crystal; symmetry; method; bulk modulus [GPa]
Au2AlAsS4; P1; DFT (PBEsol); 21